Calculated properties

r2SCAN+rVV10 run on WMoO6 in Pm, sheet, 1L (remark: doubtful) finished: E_vac − E_CBM = 7.8 eV
GGA-PBE run on KYC4(010) in C2/m, t_film = 5.8 Å finished: E_vac − E_CBM = 3.1 eV